{"formula": "monoclinic ZrO2", "sg": "P21/c", "case": "Ca on Zr's site next to N on O's site, charge +2, spin 1/2, on the O site with 3 Zr at a mean 2.09 Å, about C1 symmetry, nucleus: Zr with 7 O at 2.03 to 2.27 Å and 1 N at 2.58 Å, 2.58 Å from the atom with the most spin", "xc": "hybrid DFT (HSE06)", "remark": "the isotropic part is numerically unsure by about 3 MHz; the isotropic part lacks core polarization", "⁹¹Zr Fermi contact term A_iso [MHz]": -11.2}
{"formula": "zircon-type ZrSiO4", "case": "complex of a La atom occupying a Zr lattice site and a N atom occupying an O lattice site (La_Zr–N_O), charge +1, spin 1/2, about C1 symmetry, nucleus: Zr with 7 O at 2.04 to 2.50 Å and 1 N at 2.26 Å, 2.26 Å from the atom with the most spin", "xc": "r2SCAN on HSE06 geometries", "remark": "a lower, rearranged state exists; the isotropic part is numerically unsure by about 3 MHz; the isotropic part lacks core polarization; in a test radical the isotropic part was over 25% off the all-electron value", "⁹¹Zr Fermi contact term A_iso [MHz]": 8.28}